First-principles data

We ran r²SCAN on orthorhombic titanium disulfide(010) [Pca21] (film 11.8 angstroms in thickness) and found that its ionization potential is 6.05 eV.
When Bi_W in 2H-tungsten diselenide (1 in every 8 substituted) is calculated with PBE, the theoretical gap between filled and empty levels is 0.000 eV.
We ran r²SCAN on cubic sodium telluride(111) [Fm-3m] (film 8.2 angstroms in thickness) and found that its ionization potential is 4.33 eV.
When orthorhombic tin selenide [Pnma] is calculated with r²SCAN, the theoretical smallest direct gap is 1.151 eV. When it is measured, the smallest direct gap is 1.2 eV (orthorhombic, 300 K).
We ran LDA on the (001) surface plane of ruthenarsenite (ruthenium arsenide) (film 9.5 angstroms in thickness) and found that its theoretical band gap is 0.00 eV.
When CsCl-type MnPd(110) (film 17.4 angstroms in thickness) is calculated with LDA (remark: not the ground state), the net magnetic moment is 2.18 μB per atom.
We ran PET-MAD-S 1.6 (machine-learned potential) on the (101) surface of PtCuAl4 [P4/mmm] (6.7 Å film) and found that its surface energy is 1.32 J/m².
We ran PBEsol on trigonal mercury selenide(10-10) [P3221] (film 12.4 angstroms in thickness) and found that its theoretical smallest direct gap is 1.291 eV. Experiment gives bulk HgSe (F-43m) a band gap of 0.0 eV (zero-gap material).